Q: What does DFT-PBEsol give for Ti3MoZn2 in Cmmm?
A: The DOS within ~0.2 eV of EF is 0.914 states/eV per atom, the arithmetic mean of the Voigt and Reuss shear moduli is 45.46 GPa, the Hill Young's modulus EH is 123.0 GPa, the polycrystalline Poisson's ratio ν (Hill average) is 0.352, the longitudinal wave speed cL in a polycrystal is 5.420 km s⁻¹ and the vt (polycrystal) is 2.588 km s⁻¹.

Q: What does DFT (LDA) give for HfZrPtTe6 in Cm?
A: The DOS within ~0.2 eV of EF is 0.184 states/eV per atom.